DFT results

| Crystal | Space group | Theory | Formation energy per atom [eV per atom] |
|---|---|---|---|
| cristobalite-like boron phosphate | - | r2SCAN meta-GGA | -2.48 |
| LaPdIn | #189 | r2SCAN meta-GGA | -0.89 |